Computed values

Crystal	Symmetry	Method	300 K lattice-scattering resistivity in the basal plane [uOhm cm]	Phonon contribution to the c-axis resistivity at 300 K [uOhm cm]	Dimensionless electron–phonon coupling λ_el-ph	300 K electron mean free path [nm]
Cu5 Ir1	R32, no. 155	r2SCAN	8.198	11.84	0.142	15.26